Calculated properties

r2SCAN predicts that ScZr4N4 (space group I4/m) has an a-axis length of 7.266 angstrom, a cell parameter along the c axis of 4.569 angstrom, a ρ of 6.413 g/cm3, a mean distance to the closest neighbouring atom of 2.199 angstrom and a shortest interatomic distance of 2.188 angstrom.